Calculations on CoFe$_2$Pt [Pmmm] with RPBE (remark: doubtful: it relaxed to a cell whose proportions differ from the given one's by over 8%) yield a net magnetic moment μ of 2.0 μB per atom.